monoclinic HfGeSiO<sub>6</sub> (space group P2, No. 3) by GGA-PBE → mean electron mass 0.70 electron masses